Simulation summary

Formula  Symmetry  Method  Lowest optical-branch frequency at the BZ center (negative for an imaginary mode) [cm-1]  Direction-averaged optical dielectric constant  Long-wavelength refractive index n_∞ averaged over polarisation directions
Cs2TeO4 (cesium tellurate)  I4/mmm  PBEsol  76.05  4.211  2.052